Calculated properties

When S on O's site in monoclinic HfO2 in P21/c (threefold O site, neutral, S relaxed off the site, 1e20 defects/cm³, 300 K, relaxation-time approximation) is calculated with r2SCAN + T-matrix and Boltzmann transport (remark: this method missed its lab check; the host's anharmonic force constants fit less well than usual), the phonon frequency at 50% thermal conductivity accumulation is 2.1 THz and the mean free path below which phonons carry 50% of the heat is 40 nm.
When a Ga-on-Zn substitution in wurtzite zinc oxide (+1 charge state, 1 × 10²⁰ defects per cm³, at 300 K within the relaxation time approximation, excluding scattering by free carriers) is calculated with HSE06 (partly with r2SCAN force constants) + T-matrix and Boltzmann transport (remark: the same calculation in r2SCAN missed its lab check on dopants that give free carriers; the defect's scattering is probably a little low), the phonon frequency at 50% thermal conductivity accumulation is 2.1 THz and the mean free path below which phonons carry 50% of the heat is 170 nm.
When interstitial As in wurtzite aluminum nitride (-1 charge state, 1 × 10²⁰ defects per cm³, at 300 K within the relaxation time approximation, excluding scattering by free carriers) is calculated with PBEsol (partly with r2SCAN force constants) + T-matrix and Boltzmann transport (remark: the same calculation in r2SCAN missed its lab check on dopants that give free carriers; the defect's scattering is probably a little low; rough, as an atom is too loosely held to be harmonic), the phonon frequency at 50% thermal conductivity accumulation is 6.9 THz and the mean free path below which phonons carry 50% of the heat is 28 nm.
We ran PBEsol (partly with r2SCAN force constants) + T-matrix and Boltzmann transport on Cu on Ga's site in zinc-blende GaP in F-43m (charge -2, no free-carrier scattering, 1e20 defects/cm³, 300 K, relaxation-time approximation) (remark: the same calculation in r2SCAN missed its lab check on dopants that give free carriers; the defect's scattering is probably a little low; the change in the bonds probably reaches beyond the atoms calculated) and found that its phonon frequency at 50% thermal conductivity accumulation is 1.9 THz and its mean free path below which phonons carry 50% of the heat is 680 nm.
When a Ca-on-Sn substitution in rutile tin dioxide in P42/mnm, no. 136 (-2 charge state, 1 × 10²⁰ defects per cm³, at 300 K within the relaxation time approximation, excluding scattering by free carriers) is calculated with HSE06 (partly with r2SCAN force constants) + T-matrix and Boltzmann transport (remark: the same calculation in r2SCAN missed its lab check on dopants that give free carriers; the defect's scattering is probably a little low), the phonon frequency at 50% thermal conductivity accumulation is 2.7 THz and the mean free path below which phonons carry 50% of the heat is 87 nm.
When a substitutional Zn impurity in carbon (C) in Fd-3m, no. 227 (within the relaxation time approximation at 300 K, 1 × 10^20 defects per cm^3, each with charge +1 and 3 unpaired electrons, no scattering by free carriers) is calculated with PBEsol (partly with r2SCAN force constants) + T-matrix and Boltzmann transport (remark: the same calculation in r2SCAN missed its lab check on dopants that give free carriers; leaves out scattering by the defect's spin or reorientation; from a small supercell, whose images affect the defect strongly), the phonon frequency at 50% thermal conductivity accumulation is 11 THz and the mean free path below which phonons carry 50% of the heat is 190 nm.
When interstitial F in cubic boron arsenide (-1 charge state, 1 × 10²⁰ defects per cm³, at 300 K within the relaxation time approximation, excluding scattering by free carriers) is calculated with HSE06 (partly with r2SCAN force constants) + T-matrix and Boltzmann transport (remark: the same calculation in r2SCAN missed its lab check on dopants that give free carriers), the phonon frequency at 50% thermal conductivity accumulation is 4.7 THz and the mean free path below which phonons carry 50% of the heat is 280 nm.
We ran HSE06 (partly with r2SCAN force constants) + T-matrix and Boltzmann transport on interstitial F in diamond-cubic Ge in Fd-3m (charge -1, no free-carrier scattering, 1e20 defects/cm³, 300 K, relaxation-time approximation) (remark: the same calculation in r2SCAN missed its lab check on dopants that give free carriers) and found that its phonon frequency at 50% thermal conductivity accumulation is 1.3 THz and its mean free path below which phonons carry 50% of the heat is 680 nm.